Task: estimate the LDA result for Sb_Se (site 1 of 3) in SeS (space group P1) (sublattice concentration 1/12) (remark: doubtful).
Answer: net μ_spin per cell 0.000 μ_B and largest local magnetic moment (spin contribution) 0.000 μ_B

Q: What does r²SCAN+D3(BJ) give for Rh substituting for Se in beta-GaSe (space group P63/mmc) (1 in 16) (remark: doubtful: the moment doesn't fit the electron count, so bands are partly filled on this k-mesh)?
A: The net μ_spin per cell is 0.556 μ_B and the largest local magnetic moment (spin contribution) is 0.039 μ_B.

Q: What does PBEsol give for As_S (next to 2 S) in NaTlS3 (space group Cm) (sublattice concentration 1/18)?
A: The net μ_spin per cell is 1 μ_B and the largest local magnetic moment (spin contribution) is 0.214 μ_B.

Task: estimate the PBEsol result for neutral v_Ba in double perovskite Ba2LuBiO6 (30-atom host supercell).
Answer: net μ_spin per cell 2 μ_B and largest local magnetic moment (spin contribution) 0.133 μ_B